First-principles data

amorphous oxide of In and Ga in the atomic ratio 1:1, Ga atom (bonded to 5 O at 1.86 to 2.00 Å), defect-free, melt-quenched sample 2 | r2SCAN with semicore states (remark: such values missed their lab check; a learned potential made the glass) | ⁷¹Ga QCC (C_Q) 21.1 MHz
TlCu₄S₃ (No. 123), after r2SCAN structural relaxation | LAK | ballistic conductance per unit area across the (001) plane 0.125 ×10¹⁵ S/m² | ballistic conductance per unit area across the (100) plane 0.326 ×10¹⁵ S/m² | ballistic conductance per unit area across the (110) plane 0.291 ×10¹⁵ S/m² | ballistic conductance per unit area across the (101) plane 0.306 ×10¹⁵ S/m² | ballistic conductance per unit area across the (111) plane 0.282 ×10¹⁵ S/m²
InGaZnO₄ (R3m) containing 3.1×10²¹ cm⁻³ of H_O defects (6.25% of O sites), crystal with Ga and Zn in separate layers, periodic array of neutral dopants, site beside 1 Ga and 3 Zn, at the undoped r2SCAN lattice, no spin-orbit coupling | TASK on r2SCAN geometries (remark: not checked against measurements) | shift caused by doping in the lowest of the levels split from the top of the valence band -0.322 eV | spectral weight of the lowest VBM-derived level 58 % | ΔE on doping of the 2nd-lowest split VBM level 6.366 eV | spectral weight (SW) of the second lowest of the levels split from the top of the valence band 8 %
a-InGaZnO₄ (cooling rate 3 K/ps), O atom (bonded to 2 In, 1 Ga and 1 Zn at 1.91 to 2.29 Å), defect-free, melt-quenched sample 5 | HSE06 on r2SCAN geometries (remark: such values missed their lab check; a learned potential made the glass) | ¹⁷O quadrupolar coupling constant C_Q -3.76 MHz